1. Zr₂MnAl (P4/mmm): r2SCAN volume-normalised absorption cross-section of a small spherical particle in water over 400–700 nm 16 μm²/μm³, volume-normalised absorption cross-section of a small spherical particle in water over 700–1350 nm 3.6 μm²/μm³
2. Y5SbSe4 (Immm): r2SCAN+rVV10 (remark: metallic, and in good metals electrons carry most of the heat) Pugh's ratio B/G 2.07, speed of longitudinal sound waves 4.76 km s⁻¹, transverse acoustic velocity 2.58 km s⁻¹, mean sound velocity vm 2.88 km s⁻¹, Debye temperature θD 294 K, κph,min 0.65 W/(m K)
3. Na₂HfCl₆ (R-3): r2SCAN+rVV10 convex hull distance ΔE_hull 8 meV per atom, cohesive energy (E_coh) 4.06 eV per atom, volumetric mass density 3.19 g/cm^3, ΔHf (incl. SOC) -2.187 eV per atom [observed: Na2HfCl6 (phase not stated): formation enthalpy = -1857 kJ/mol (298 K)]
4. Ba2VH6 (Fm-3m): r2SCAN highest spin moment in any atom-centred sphere 1.70 μ_B
5. Cu₂Sn (Fd-3m): r2SCAN ε1 at 633 nm -23, optical dielectric constant (imaginary part, 633 nm) 31
6. CsCdScSe₃ (P2₁/m): r2SCAN+rVV10 volume per atom 30 Å³/atom
7. Au₃Sn₂Si (C2/c): r2SCAN volume-normalised absorption cross-section of a small spherical particle in water over 400–700 nm 16 μm²/μm³, volume-normalised absorption cross-section of a small spherical particle in water over 700–1350 nm 4.7 μm²/μm³
8. BaVSe3 (P21/m): r2SCAN+rVV10 effective mass of electrons 1.60 mₑ
9. AgPdSe₂ (R-3m): r2SCAN volume per atom 20 Å³/atom
10. Hf6CoGe2 (P-62m): r2SCAN average Hf Bader charge 0.98 e, average Co Bader charge -2.18 e, average Ge Bader charge -1.85 e
11. Sc4GeTe2Se (P2/m): r2SCAN volume per atom 23 Å³/atom
12. C₁₂H₉Cl₅FeN₃P₃ (P2₁/m): HSE06 computed energy gap 3.7 eV
13. Y₂ScIrGa₃Ge₂ (Amm2): r2SCAN ε1 at 633 nm 11, optical dielectric constant (imaginary part, 633 nm) 25
14. Pu₃SnC (Pm-3m): r2SCAN interband contribution to ε2 at 3 eV 14, interband contribution to ε2 at 5 eV 8.4
15. La₂CuZn₂ (C2/m): r2SCAN (remark: metallic, and in good metals electrons carry most of the heat) Pugh's ratio B/G 3.09, speed of longitudinal sound waves 3.32 km s⁻¹, transverse acoustic velocity 1.58 km s⁻¹, mean sound velocity vm 1.78 km s⁻¹, Debye temperature θD 186 K, κph,min 0.44 W/(m K)
16. Pb₂In₃SbS₈ (R3m): r2SCAN+rVV10 average Pb Bader charge 1.05 e, average In Bader charge 1.45 e, average Sb Bader charge 1.19 e, average S Bader charge -0.96 e
17. C₁₄H₁₅FN₄O₄ (P-1): r2SCAN+rVV10 n-type DOS effective mass 7.0 mₑ, Nc at 300 K 4.6e+20 cm^-3, energy distance from the lowest conduction band to the next 0.25 eV, valence-band density-of-states effective mass 14 mₑ, NV (300 K) 1.3e+21 cm^-3, energy spacing of the two uppermost valence bands 0.11 eV
18. PuRh₃B₂ (P6/mmm): r2SCAN DOS(EF) 0.43 per eV per atom
19. CsCdAsS₃ (P2₁/c): r2SCAN + SOC valence-band spin splitting Δv 0.00 meV, valence-band spin-splitting strength αv 0.00 eV Å, spin splitting ΔCB 0.00 meV, k-linear conduction-band spin-splitting coefficient 0.00 eV Å
20. K₄Sc₃GaO₈ (R-3m): r2SCAN shifted to the HSE06 gap ordinary refractive index at 589 nm 1.92, index of refraction for c-polarized light (589 nm) 1.83
21. CaAu9Bi2 (R-3m): r2SCAN ρλ product along the least favorable axis 19.7 ×10⁻¹⁶ Ω m²
22. Ca₂Ir₃AuGa₄ (P-4m2): r2SCAN shear elastic modulus 34.0 GPa, elastic modulus 93.4 GPa, Poisson's ratio ν 0.37, volumetric mass density 10.2 g/cm^3, bulk modulus of elasticity 122 GPa, Ranganathan–Ostoja-Starzewski anisotropy index 0.29
23. BaErAgTe₃ (Cmcm): r2SCAN+rVV10 n-type DOS effective mass 0.64 mₑ, Nc at 300 K 1.3e+19 cm^-3, energy distance from the lowest conduction band to the next 0.27 eV, effective mass (holes) 0.43 mₑ, valence-band density-of-states effective mass 0.48 mₑ, NV (300 K) 8.3e+18 cm^-3
24. TiPt₅Zn₂ (I4/mmm): r2SCAN ρλ product along the least favorable axis 15.1 ×10⁻¹⁶ Ω m²